Simulation summary

1. Pt₃LaBa₄O₁₂ [C2/m]: HSE calculated bandgap 0.0 eV
2. NbAgO₃ [Cmcm]: GW (G₀W₀@r2SCAN) calculated bandgap 2.4 eV [experiment: NbAgO3 (phase not stated): band gap 2.9 eV]
3. Tm2CdS4 [Fd-3m]: HSE (remark: 4f levels left out) calculated bandgap 2.1 eV [experiment: optical gap 2.4 eV (spinel, approximate, optical absorption)]
4. C₁₅H₁₅Cl₂N₃O₄ [P1̄]: HSE calculated bandgap 4.5 eV
5. MgNaFr₂F₆ [Fm3̄m]: HSE calculated bandgap 0.0 eV
6. FeAcSbO₆ [P3̄1c]: HSE calculated bandgap 1.5 eV
7. ScCsGeCl₆ [P312]: HSE calculated bandgap 4.4 eV
8. La3Ni3Si7 [Amm2]: r²SCAN calculated bandgap 0.0 eV
9. MnMo₃Nb₄ [P4/mmm]: r²SCAN calculated bandgap 0.0 eV
10. Ba6As2IBr3 [C2/m]: r2SCAN+rVV10 calculated bandgap 0.0 eV
11. GaZn₃Ag₄La₂ [P4̄m2]: r²SCAN calculated bandgap 0.0 eV
12. GaSr₃Na₃P₄ [P6₃mc]: HSE calculated bandgap 1.4 eV
13. LaMg6Si2 [P4/mmm]: r²SCAN calculated bandgap 0.0 eV
14. NpNiCaO₆ [C2/c]: HSE calculated bandgap 2.4 eV
15. KCd4P3 [R-3m]: HSE calculated bandgap 0.6 eV
16. IrAg₂Cl₈ [C2/m]: HSE calculated bandgap 0.9 eV
17. AmP₂O₇ [Pca2₁]: r²SCAN calculated bandgap 0.9 eV
18. PdAgO₂ [I4₁22]: HSE calculated bandgap 1.3 eV
19. Au2ReCl8 [P-1]: HSE calculated bandgap 0.3 eV
20. Re₂Gd₂Si₂B [C2/m]: r²SCAN calculated bandgap 0.0 eV
21. ZnDy₂S₄ [Pnma]: HSE (remark: 4f levels left out) calculated bandgap 3.3 eV [experiment: ZnDy2S4 (orthorhombic): band gap 3.1 eV]
22. Ti₂AlRbO₆ [C2/c]: HSE calculated bandgap 4.9 eV
23. BaCu2SiS4 [I222]: HSE calculated bandgap 2.2 eV
24. BaTi₂P₄O₁₄ [C2/c]: HSE calculated bandgap 3.0 eV